[DFT (PBEsol)] clean α-Al2O3(0001) surface, band of the antisymmetric C-H stretch of CH3 bonded to N (one mode per cell) at the reacting site after the step SiMe3(NMe2) → SiMe3* + NMe2*, simulation cell of 1.4 nm² (remark: not checked against measurements; the product may have lower forms; rough, from few k-points): infrared intensity (per cell, summed over both in-plane directions) = 29 km/mol
[r2SCAN+rVV10] Hf0.5Zr0.5O2:Al (Pca2₁, 6.25% cation-site substitution, 1.56% of O sites vacant for charge balance), (111) layer strained biaxially by -2%, random alloy modelled by a single Hf15Zr15Al2O63 SQS, no domain walls, long axis as 1 and polarization direction as 3, fluorite taken as the nonpolar reference (remark: not checked against measurements; the polar phase is strongly distorted): elastic constant C44 = 20 GPa, elastic constant C55 = 47 GPa, elastic constant C66 = 56 GPa
[CCSD(T)//PBE0-D3(BJ)] gas-phase reaction Rh(allyl)(chd) + H2 → RhH(chd) + propene, chd: 1,3-cyclohexadiene (remark: not checked against measurements; a lower saddle may have been missed; oxidative addition wasn't searched): activation enthalpy at 298 K (one step, from separated reactants) = 175.9 kJ/mol
[transition-state theory on r2SCAN+rVV10] clean (0001) facet of Ru, reaction Ru(chd)(CO)3 → C9H7O3Ru* + H* (by C-H scission; Ru(chd)(CO)3 = tricarbonyl(1,3-cyclohexadiene)ruthenium), cell footprint 1.01 nm², gas pressure set to 10 Pa (remark: this method missed its lab check on sticking probabilities; a lower path may exist; assumes that the H is carried off; with estimated vibrations): log10 of the net rate per site in s⁻¹, ignoring competing reactions (150 °C) = -1.2, log10 of the net rate per site in s⁻¹, ignoring competing reactions (250 °C) = 1.5, log10 of the net rate per site in s⁻¹, ignoring competing reactions (350 °C) = 3.3, log10 of the net rate per site in s⁻¹, ignoring competing reactions (450 °C) = 4.0
[transition-state theory on r2SCAN+rVV10] amorphous SiO2 with 4.1 OH/nm², reaction O-[C3H9Si]* + InCp → O-In* + [C3H9Si]C5H5 (InCp = (cyclopentadienyl)indium) at a full inhibitor layer of (dimethylamino)trimethylsilane (bound by SiMe3(NMe2) + H* → SiC3H9* + C2H7N; 2.8 per nm²), less one molecule per cell,, cell footprint 1.45 nm², gas pressure set to 10 Pa (remark: not checked against measurements; one patch of a glass that a learned potential made; the slab has a lower form; with estimated vibrations): log10 of the prefactor of the reaction from the adsorbed state in s⁻¹ (250 °C) = 12.8, log10 of the rate constant of the reaction from the adsorbed state in s⁻¹ (250 °C) = -11.8
[r2SCAN+rVV10] Si(110) covered with hydrogen except at the reacting site, band of the bend of GeH bonded to Ge and two Si (2 modes per cell) at the reacting site after the step SiH4(g) → SiH3* + H* (at two bonded surface atoms (bare Ge and bare Ge)), simulation cell of 1.3 nm² (remark: the product may have lower forms): harmonic wavenumber (intensity-weighted mean) = 579 cm-1, harmonic wavenumber with D in place of H = 414 cm-1
[r2SCAN + defect scattering theory] Al4Ca in I4/mmm, Ca on Al's site, the 4d Al site (remark: not checked against measurements): residual resistivity in the dilute limit (averaged over directions) = 15.1 μΩ cm per at.%, residual resistivity in the dilute limit (along a) = 10.5 μΩ cm per at.%, residual resistivity in the dilute limit (along c) = 24.3 μΩ cm per at.%
[RPBE//rev-vdW-DF2] conversion of the ring species cyclo[C(CHCH)CCHCHCH]* to cyclo[C(CCH)CCHCHCH]* with release of H* onto Ir(211) (remark: not checked against measurements): reaction energy (each species adsorbed separately) = -0.30 eV
[HSE06 ΔSCF on r2SCAN+rVV10 geometries] fluorinated (-111) surface of monoclinic HfO2 with 18.3 F atoms per nm², Hf atom (bonded to 4 N, and to 2 F of the surface) of intact adsorbed Hf(NMe2)4, adsorbed at an areal density of 0.76/nm² (remark: its lab check passed, but had no case like this; the surface is metastable, as it has a lower form; a bond of the surface opens; less sure for a transition metal in a compound): core-level Hf 4f7/2 binding-energy shift (relative to the substrate's own line) = -0.74 eV
[PBE0-D3(BJ)//ωB97X-D3(BJ)] removal of SiH from gaseous Si2H3 to leave SiH2, parent molecule: disilenyl radical (remark: not checked against measurements): bond dissociation energy at 0 K = 2.68 eV
[DD-PBE0 on HSE06 geometries] hexagonal GaN, gallium-on-nitrogen antisite defect (Ga_{N}), charge 0, spin 1, about C3v symmetry, nucleus: Ga with 3 N at 1.96 to 1.97 Å and 1 Ga at 2.22 Å, 2.22 Å from the atom with the most spin (remark: the isotropic part lacks core polarization): isotropic ⁶⁹Ga hyperfine coupling a = -74.2 MHz, axial ⁶⁹Ga hyperfine coupling b (A∥ = a + 2b) = -1.17 MHz
[RPBE ΔSCF on r2SCAN+rVV10 geometries] clean Si-Co-Si trilayer-terminated CoSi2(111), N atom (bonded to 2 H, and to Si and Co of the surface) of intact adsorbed NH2, adsorbed at an areal density of 0.91/nm² (remark: not checked against measurements): core-level N 1s binding-energy shift (relative to N bonded to 3 H in gaseous NH3, after adding the adsorbate-free surface's work function) = -1.72 eV
[LAK on r2SCAN geometries] SiGe (space group F-43m) doped with 3.7×10²⁰ cm⁻³ Ga occupying 1.56% of the Ge sublattice, ordered alloy supercell, periodic charge-neutral doping, pristine r2SCAN lattice constants, SOC not included (remark: not checked against measurements): dopant scattering potential for holes (rms matrix element times cell volume, between states 0.49 Å⁻¹ apart and 0.26 eV from the band edge) = 49 eV Å³
[r2SCAN+rVV10//rev-vdW-DF2] the reaction Ni(CH2CHCH2)(Cp)* + O* → Ni(cyclo[CCHCHCHCH])(CH2CHCH2)* + OH* on Ni(111) (remark: the same calculation in rev-vdW-DF2 missed its lab check; a lower minimum lies just before the saddle): activation barrier from the separately adsorbed reactants = 0.86 eV
[r2SCAN+rVV10//rev-vdW-DF2] dissociation of adsorbed SiHOC(CH3)(CHC(CH3)(O)) into acac* and SiH* on Mo(321), acac: acetylacetonate (remark: not checked against measurements): reaction energy (each species adsorbed separately) = -0.60 eV
[DFT-LDA] polar orthorhombic (Pca21) Hf0.5Zr0.5O2 with Y on 6.25% of the cation sites and compensating vacancies on 1.56% of the O sites, (111) film at -2% biaxial strain, one quasi-random Hf15Zr15Y2O63 cell, uniform polarization reversal with the polar and spacer layers swapping roles (remark: the same calculation in r2SCAN+rVV10 missed its lab check; real films switch at far lower fields): intrinsic coercive field from the path's steepest slope (forward) = 8.1 MV/cm, intrinsic coercive field from the path's steepest slope (backward) = 6.0 MV/cm
[HSE06 on r2SCAN geometries] In-Ga-Zn oxide (amorphous, 2:1:1 metal atomic ratio), In atom (bonded to 6 O; 3.92 Å from the defect) at an O vacancy holding one H (charge +1; as H on metal; the missing O was bonded to 2 In and 2 Zn; nearest metals Zn at 2.0 Å, In at 2.2 Å, In at 2.2 Å, Zn at 2.5 Å and Zn at 3.5 Å) (remark: such values missed their lab check, which had only other elements; a learned potential made the glass): quadrupole coupling C_Q of ¹¹⁵In = -255 MHz
[r2SCAN+rVV10] Hf0.5Zr0.5O2:Ca (Pca2₁, 3.12% cation-site substitution, 1.56% of O sites vacant for charge balance), (111)-oriented film at +2% biaxial strain, single Zr16Hf15CaO63 special quasirandom structure: effective coordination number of Ca = 6.0, mean bond length of Ca = 2.318 Å, effective coordination number of Hf = 6.6, mean bond length of Hf = 2.138 Å, effective coordination number of Zr = 6.5, mean bond length of Zr = 2.151 Å
[r2SCAN meta-GGA] substitutional H on an O site in amorphous gallium zinc oxide (Ga/Zn = 1/5), defect charge state -1, H environment: 3 bonded Zn (1.77, 1.95, 2.05 Å), nearest O (2.55 Å) (remark: a learned potential made the glass; this method's wavenumbers just missed their lab check): highest harmonic wavenumber of H = 1163 cm-1, Bader charge of H = -0.47 e
[ωB97M-V/SMD//B3LYP-D4] first transition state in the aqueous oxidation of the Si-Si bond of SiH-Si under the dimer of a nine-atom cage cut from Si(100) and capped with H (a cluster model of silicon) by H2O2, 3 further explicit waters, etchant at 1 mol/L, multistep oxidation; at this point: Si-O forms and 2 H transfers: Si-Si Wiberg bond order (bond to the leaving group) = 0.92, intrinsic atomic orbital charge on the central Si = -0.01 e, intrinsic atomic orbital charge on the leaving Si = 0.48 e
[PBE0-D3(BJ)/SMD//B3LYP-D4] aq. reaction forming H3PO4 plus Si(OH)4 from H2O plus Si(OH)3(OP(O)(OH)2), 1 M in pure H2O, no dissociation, no explicit solvent waters (remark: checked against only a few measurements): Gibbs energy of reaction at 25 °C = -7.0 kJ/mol
[CCSD(T)//ωB97X-D3(BJ)] gas-phase dissociative ionization e⁻ + SiH2(PMe3) → SiH2⁺ + PMe3 + 2 e⁻ (remark: not checked against measurements): thermochemical threshold energy at 0 K = 10.71 eV
[B3LYP-D4/C-PCM] reaction in which H2O2 in water oxidizes the gallium–phosphorus bond of the GaP model cluster Ga(OH)2(H2O)-PH2, multistep oxidation in 1 M etchant with 3 extra explicit solvent waters (remark: this method missed its lab check; the metal has fewer neighbors than in many solids, so may react far more easily than its film; the metal may hold too few waters; ωB97M-V's barriers on metals are below measured ones): Gibbs energy rise at 25 °C (between the two points that set ωB97M-V's barrier) = 93.6 kJ/mol
[r2SCAN-D4//ωB97X-D3(BJ)] dissociative electron attachment to gas-phase Sn(OAc)2 yielding rearranged Sn(OAc)⁻ and OAc (remark: not checked against measurements): thermochemical threshold energy at 0 K = 3.03 eV